DFT results

With HSE06 hybrid DFT, we obtain for ZrO<sub>2</sub> in the polar orthorhombic Pca2_1 structure with Sr replacing 3.12% of the cations and O vacancies on 1.56% (compensating) and 1.56% (uncompensated) of the O sites (cell and ions relaxed to zero stress, single Zr<sub>31</sub>SrO<sub>62</sub> SQS cell, single-domain state, 1 along the long axis, 3 along P measured from the fluorite phase) (remark: not checked against measurements) a piezoelectric constant e33 of -1.35 C/m², a piezoelectric constant e31 of -1.58 C/m², a piezoelectric constant e32 of -1.66 C/m², a piezoelectric constant e15 of -0.26 C/m² and a piezoelectric constant e24 of 0.61 C/m².